When LiBaBi (P6_3/mmc) is calculated with DFT (PBEsol) (remark: doubtful), the static dielectric constant is 31.2. We ran SCAN on SiGe (P-3m1) (+3% biaxial strain in the (0001) plane, other dimensions held) and found that its energy relative to the unstrained cell is 25.50 meV/atom and its mean in-plane stress, positive in tension is 5.864 GPa.